Calculated properties

FeIr3Rh in Cm by HSE06 hybrid DFT (remark: not the ground state) -> V/N 14 Å³ per atom